Computed values

At the HSE06@PBE level, a (110)-oriented α-ZnCl2 surface (slab thickness = 8.3 Å) shows an ionization potential of 8.83 eV.